Computed values

Formula & Symmetry & Case & Functional & Remark & Result \\
\hline
PtPd₃Ag₂ intermetallic & - & thin film exposing the (001) face, roughly 8 angstroms thick, using the ordered phase's crystallographic axes & DFT (r2SCAN) & - & work function 4.73 eV \\
Ag₂Al intermetallic & #189 & - & r²SCAN+rVV10 & - & calculated band gap 0.00 eV \\
Mg2YAs2 & P-3m1 & (10-11) surface, 13.1 Å film & DFT (r2SCAN) & - & surface energy 0.68 J/m² \\
SiSn & P63mc & (11-20) surface, 4.2 Å film, hydrogen-capped & DFT (r2SCAN) & - & electron affinity 2.62 eV \\
L1₂-ordered Pd₃Ag & - & - & SevenNet-0 (machine-learned potential) & - & volume 16.1 Å³ per atom \\
Ca2MgCu3Sn4 & C222 & Ni substituting for Cu (8-fold site), 1 in 9 & optB88-vdW & - & density of states within about 0.4 eV of the Fermi level 0.383 states/eV per atom \\
Pd₃Au₄Bi intermetallic & #139 & neutral Pd vacancy (VPd) (next to 8 Au and 4 Bi), 32-site supercell & DFT (r2SCAN) & - & mean outward shift of the defect site's first shell of neighbours -0.015 Å; largest shift of a host atom 0.052 Å \\
niobium boride (NbB) & #141 & - & PBEsol+DMFT & - & largest lasting moment of a d shell in the paramagnet 0.082 μB; largest instantaneous moment of a d shell 1.682 μB; mass enhancement of the quasiparticles 1.069 \\
YScO4 & Cm & (010) surface, 5.3 Å film & DFT (PBEsol) & - & surface energy 1.38 J/m² \\
V₃Mo intermetallic & #63 & (010) surface, thickness t = 16.8 Å & hybrid DFT (HSE06) & doubtful: it includes the strain energy of another functional's geometry & surface energy 2.82 J/m² \\
WMoS3Se & P-3m1 & As substituting for Se, 1 in 6 & r²SCAN+D3(BJ) & - & lattice constant a 3.204 Å; lattice constant c 24.86 Å; mean distance from the doped site to its 3 nearest neighbours 2.527 Å; change in volume per atom -0.643 % \\
MgPrPtIn₃ intermetallic & #51 & - & DFT (PBEsol) & - & energy of formation -0.58 eV per atom \\
copper gallium phosphide (Cu₄GaP₁₀) & #160 & neutral Cu vacancy (VCu) (4-fold site), 30-atom cell, μi = μi(pure element) & MS-PBEl & doubtful: it includes the strain energy of another functional's geometry & defect formation energy 1.88 eV \\
Ti₄IrRh intermetallic & #123 & - & optB88-vdW & - & density of states within about 0.2 eV of the Fermi level 0.437 states/eV per atom \\
SnGe₄Si₉ & #160 & - & GFN1-xTB (tight binding) & - & density of states within about 0.4 eV of the Fermi level 0.116 states/eV per atom \\
potassium rhodium fluoride (KRhF₆) & #166 & - & TASK & - & net moment 0.25 μB per atom \\
platinum gallium silicide (Pt₂GaSi) & #11 & (001) surface, thickness t = 12.5 Å & DFT (r2SCAN) & - & work function 4.09 eV \\
indium chromium cobalt selenide (InCr₄CoSe₈) & #119 & - & DFT (r2SCAN) & - & density of states within about 0.4 eV of the Fermi level 0.285 states/eV per atom; spin polarisation near the Fermi level 88.79 %; largest spin moment on one atom 3.164 μB \\
Pd₂AgZn intermetallic & #123 & neutral Ag vacancy (VAg), 32-atom cell, μi = μi(pure element) & MS-B86bl & doubtful: it includes the strain energy of another functional's geometry & defect formation energy 1.52 eV \\
rhodium iridium telluride (RhIr₂Te₆) & #12 & (100) surface, thickness t = 10.0 Å & DFT (PBEsol) & - & surface energy 0.69 J/m² \\
H₄Mn₂P₂SO₉ & #1 & intermediate defect pair & DFT (PBEsol) & not the ground state & net spin moment of the cell 16 μB; largest spin moment on one atom 3.329 μB \\
Y3AlO6 & R-3 & neutral Al vacancy (site 1 of 2), 40-atom cell, from the pure elements & DFT-LDA & doubtful: it includes the strain energy of another functional's geometry & defect formation energy 13.06 eV \\
MnFe₄Co intermetallic & #156 & - & DFT (PBEsol) & - & energy of formation -0.02 eV per atom \\
In₂Ga₂Al₂P₃Sb₂As & #1 & - & DFT (r2SCAN) & doubtful: the gap is so narrow that the bands may be inverted & mean electron mass 0.15 electron masses \\
Ag₈Ga₃ intermetallic & #12 & - & MACE-MPA-0 (machine-learned potential) & - & volume 17.6 Å³ per atom \\
calcium tungsten oxide (CaWO₄) & #15 & Nb substituting for W (NbW), 1 in every 4 substituted & hybrid DFT (HSE06) & - & calculated widest gap near the Fermi level 4.549 eV; calculated gap between filled and empty levels 0.457 eV; net spin moment of the cell 1 μB; largest spin moment on one atom 0.328 μB \\
lithium cobalt tin sulfide (Li₂CoSnS₄) & #7 & Na substituting for Li (NaLi) (site 2 of 2), 1 in every 8 substituted & DFT (PBEsol) & - & net spin moment of the cell 12 μB; largest spin moment on one atom 2.136 μB \\
nickel germanide (Ni₃Ge) & #139 & (100) surface, thickness t = 7.2 Å & WC & - & density of states within about 0.2 eV of the Fermi level 1.145 states/eV per atom \\
K2NiF4-type Ca2SiO4 & I4/mmm & Au substituting for Ca, 1 in 10 & B1WC & - & calculated widest gap near the Fermi level 2.695 eV; calculated gap between filled and empty levels 1.094 eV; net spin moment of the cell 1 μB; largest spin moment on one atom 0.453 μB \\
VSnPtSe6 & Cm & sheet, 1 layer & HSEsol & doubtful: this k-mesh is coarse for a metal & electron affinity 4.92 eV \\
ordered AlAs₀.₂₅Sb₀.₇₅ & #121 & - & MACE-MPA-0 (machine-learned potential) & - & elastic Debye temperature 280.4 K \\
CdGa2SiO6 & P-3m1 & neutral Ga vacancy, 40-atom cell, from the pure elements & DFT (PBEsol) & - & defect formation energy 7.93 eV \\